Calculated properties

r2SCAN+rVV10 run on AgKMgO4Sn (space group P21/c) finished: modulus of rigidity = 43 GPa, E = 114 GPa
r2SCAN meta-GGA run on AuNb3Pd2Pt6 (space group C2/m) finished: modulus of rigidity = 86 GPa, E = 230 GPa
r2SCAN+rVV10 run on Cs3GdF6 (space group Ia-3) finished: modulus of rigidity = 7 GPa, E = 19 GPa
r2SCAN meta-GGA run on ordered BeGe0.25Si0.75N2 (space group P1) finished: modulus of rigidity = 179 GPa, E = 426 GPa
r2SCAN meta-GGA run on As2O7Ti (space group C2/c) finished: modulus of rigidity = 56 GPa, E = 139 GPa
r2SCAN meta-GGA run on TiCoGe (space group Pnma) finished: modulus of rigidity = 74 GPa, E = 192 GPa
r2SCAN meta-GGA run on CoSi3Th (space group I4mm) finished: modulus of rigidity = 79 GPa, E = 199 GPa
r2SCAN meta-GGA run on Bi2O11Si4 (space group P1) finished: modulus of rigidity = 12 GPa, E = 25 GPa
r2SCAN+rVV10 run on Al2CsGaGeIr4 (space group P4/nmm) finished: modulus of rigidity = 46 GPa, E = 111 GPa
r2SCAN meta-GGA run on In4S20Sn3Ta3 (space group P1) finished: modulus of rigidity = 10 GPa, E = 26 GPa
r2SCAN meta-GGA run on AuMo4Pd (space group P2/m) finished: modulus of rigidity = 84 GPa, E = 224 GPa
r2SCAN+D4 run on CdHLiO4Si (space group P21) finished: modulus of rigidity = 20 GPa, E = 55 GPa
r2SCAN meta-GGA run on CaYO(BO3) (space group Pnma) finished: modulus of rigidity = 50 GPa, E = 129 GPa
DFT (PBEsol) run on Ni2SbTe (space group P-6m2) finished: modulus of rigidity = 50 GPa, E = 131 GPa
r2SCAN+rVV10 run on As2MgO6 (space group P42/mnm) finished: modulus of rigidity = 127 GPa, E = 318 GPa
r2SCAN meta-GGA run on ordered W0.75Mo0.25C (space group Imm2) finished: modulus of rigidity = 286 GPa, E = 690 GPa
r2SCAN meta-GGA run on CuMgN4PSi (space group I-4) finished: modulus of rigidity = 110 GPa, E = 279 GPa
r2SCAN meta-GGA run on O4SnV2 (space group P1) finished: modulus of rigidity = 18 GPa, E = 45 GPa
r2SCAN meta-GGA run on Ni3IrPt2 (space group P3m1) finished: modulus of rigidity = 104 GPa, E = 273 GPa
r2SCAN+rVV10 run on AgCsLa2Se4 (space group Cmcm) finished: modulus of rigidity = 21 GPa, E = 53 GPa
r2SCAN meta-GGA run on N4Sc3Zr (space group Pm-3m) finished: modulus of rigidity = 177 GPa, E = 423 GPa
r2SCAN meta-GGA run on willemite-type GeO4Zn2 finished: modulus of rigidity = 30 GPa, E = 83 GPa
r2SCAN+U run on Cu16O32TaY7 (space group C2) finished: modulus of rigidity = 74 GPa, E = 195 GPa
r2SCAN+U+rVV10 run on CuO4S (space group P-1) finished: modulus of rigidity = 23 GPa, E = 58 GPa